crystal	theory	remark	bond strength as the dissociation enthalpy at T = 298 K [kJ/mol]	ΔG (298 K, 1 bar) [kJ/mol]	ΔG (500 K, 1 bar) [kJ/mol]	ΔG (700 K, 1 bar) [kJ/mol]
gas-phase reaction ZnH → Zn + H	ωB97M-V//PBE0-D3(BJ)	-	92.0	71	55	40
gas-phase reaction NbF5(NHMe2) → NbF5 + HNMe2	ωB97M-V//PBE0-D3(BJ)	not checked against measurements	134.8	85	52	19